Calculated properties

Si(100)-(2×1), with one F on each dimer atom, Ga atom (in C2H6Ga; bonded to 2 C, and to Si of the surface) of reacted GaMe3 (split into C2H6Ga (on Si) and CH3 (on Si)), coverage 0.85 per nm² | PBEsol ΔSCF on r2SCAN+rVV10 geometries (remark: its lab check passed, but had no case like this; its calibration, in a metal, may not carry over; other products may be lower) | binding energy Eb of the gallium 2p3/2 level with respect to the vacuum level of the surface without adsorbates (calibrated to one measured line): 1122.68 eV
free-standing (100)-cut membrane of rutile-structured GeO2 (P42/mnm) comprising 8 cationic layers, before adsorption | r2SCAN+rVV10 (remark: not checked against measurements) | average bond length of 2-fold coordinated surface O: 1.81 angstrom | average net atomic charge (Bader) of surface oxygen with 2 cation neighbors: -1.17 e | average bond length of 3-fold coordinated surface O: 1.93 angstrom | average net atomic charge (Bader) of surface oxygen with 3 cation neighbors: -1.27 e